Within PBE0-D3(BJ), gaseous BBr3(OMe2) is found to have a shortest B-Br bond in the coordination sphere of the central atom of 1.983 Å, a longest B–Br distance from central atom to ligand of 1.997 Å, a B-O bond distance, center to ligand of 1.592 Å, an intrinsic atomic orbital (IAO) charge of the central B atom of 0.03 e and a Q_Bader of the central B of 1.67 e.
gaseous BBr3(thf) (name: tribromo(tetrahydrofuran)boron) was studied in ωB97X-D3(BJ), where its shortest B–Br bond length (central atom to ligand) equals 1.978 Å, its longest centre–ligand distance r_max(B–Br) equals 2.002 Å, its B-O internuclear distance equals 1.560 Å, its Br-B-Br bond angle equals 112 °, its smallest bromine–boron–oxygen angle equals 106 ° and its maximum Br-B-O angle equals 107 °.